compound & symmetry & case & functional & remark & result \\
\hline
V2WMo2 & R-3m & (10-11) surface, 3.6 Å film & DFT (r2SCAN) & - & density of states within about 0.2 eV of the Fermi level 1.430 states/eV per atom \\
Pd$_{5}$Se(010) surface & C2/m, monoclinic & d$_{slab}$ = 6.5 Å & DFT-LDA & - & calculated band gap 0.0 eV \\
Ca$_{2}$Zn$_{3}$Al(010) surface & Cm, monoclinic & d$_{slab}$ = 8.9 Å & optB86b-vdW & - & density of states within about 0.2 eV of the Fermi level 0.641 states/eV per atom \\
Ti$_{4}$C$_{3}$Bi & R-3m, rhombohedral & - & hybrid DFT (HSE06) & doubtful: the average over energy may be far from the value at the Fermi level itself, and can even change the other way & density of states within about 0.4 eV of the Fermi level 0.470 states/eV per atom \\
La6ZnGa5 & Immm & - & DFT (PBEsol) & - & lattice constant a 5.242 Å; lattice constant b 7.416 Å; lattice constant c 15.75 Å; density 6.764 g/cm³; mean distance to the nearest neighbour 3.201 Å; shortest distance between two atoms 3.183 Å \\
Ga$_{2}$BAs$_{2}$Sb(100) surface & Imm2, orthorhombic & d$_{slab}$ = 3.9 Å & r2SCAN+D3(BJ)+SOC & doubtful: it includes the strain energy of another functional's geometry & surface energy 0.7 J/m2 \\
MgNiO$_{3}$(100) surface & Pnma, orthorhombic & d$_{slab}$ = 5.1 Å & r2SCAN+rVV10 & - & calculated smallest direct gap 0.603 eV \\
LiCd2InTe4 & I-42m & Si substituting for In, 1 in 4 & mBEEF & doubtful: it includes the strain energy of another functional's geometry & substitution energy 2.2 eV \\
MoRh$_{2}$Al & P4/mmm, tetragonal & $\mathrm{Vac_{Mo}}^{0}$ defect, 32-atom supercell & HISS & - & density of states within about 0.4 eV of the Fermi level 0.352 states/eV per atom \\
LuPtSn & P31m & neutral Pt-on-Sn antisite, 27-atom cell & DFT (PBEsol) & - & density of states within about 0.4 eV of the Fermi level 0.453 states/eV per atom \\
La$_{2}$Zn$_{4}$Al$_{3}$Si & P-4m2, tetragonal & $\mathrm{Vac_{Si}}^{0}$ defect, 40-atom supercell & DFT (r2SCAN) & - & mean outward shift of the defect site's first shell of neighbours -0.035 Å; largest shift of a host atom 0.065 Å \\
Ba$_{4}$Au$_{3}$ & C2/m, monoclinic & - & DFT (r2SCAN) & - & volume 42 Å³/atom \\
HfTiNi2SiGe & Cm & - & DFT (PBEsol) & doubtful & electron effective mass 0.74 m_e \\
AgInP$_{2}$Se$_{6}$ & P-31c, trigonal & atomically thin sheet, layer count 1 & GW (G0W0@r2SCAN) & - & calculated smallest direct gap 2.789 eV \\
SiBi$_{4}$Te$_{7}$ & P-3m1, trigonal & - & rVV10 & - & elastic constant C13 24.25 GPa; elastic constant C33 46.26 GPa; elastic constant C44 27.76 GPa; Poisson's ratio (Hill average) 0.244 \\
ZrTi3Nb3 & - & (001) film, about 15 Å thick (on the ordered crystal's own axes), with Ta for the outermost Zr & DFT (PBEsol) & - & density of states within about 0.2 eV of the Fermi level 1.413 states/eV per atom \\
Ba6Ga2O & P21/c & Cs substituting for Ba (site 1 of 3), 1 in 24 & optB88-vdW & doubtful: it includes the strain energy of another functional's geometry & substitution energy 0.9 eV \\
LaTiPt$_{2}$Zn(100) surface & I-4m2, tetragonal & d$_{slab}$ = 8.1 Å & DFT (PBEsol) & - & calculated band gap 0.0 eV \\
W$_{2}$Mo$_{2}$S$_{5}$Te$_{3}$ & P3m1, trigonal & $\mathrm{Vac_{Te}}^{0}$ defect (site 3 of 3), 48-site supercell, all Δμ = 0 relative to the elemental phases & r2SCAN+rVV10 & - & formation energy 2.0 eV \\
Hf$_{2}$ZrAlN & Cmc2$_{1}$, orthorhombic & - & DFT (r2SCAN) & - & density 9.601 g/cm³; mean distance to the nearest neighbour 2.367 Å; lattice constant a 3.332 Å; lattice constant b 11.45 Å; lattice constant c 8.871 Å; mean distance from Hf to its 2 nearest neighbours 2.247 Å \\
SrTl$_{2}$O$_{2}$ & R-3m, rhombohedral & - & SevenNet-0+D3(BJ) (machine-learned potential) & - & bulk modulus 37 GPa \\
MgAg3Zn3 & P63/m & (10-10) surface, 13.0 Å film & DFT-LDA & - & density of states within about 0.2 eV of the Fermi level 0.294 states/eV per atom \\
Hf$_{2}$TaSi$_{2}$(100) surface & P4/mbm, tetragonal & d$_{slab}$ = 10.2 Å & hybrid DFT (HSE06) & - & calculated band gap 0.0 eV \\
La3GeSe2 & Immm & - & DFT (r2SCAN) & - & density of states within about 0.4 eV of the Fermi level 0.351 states/eV per atom \\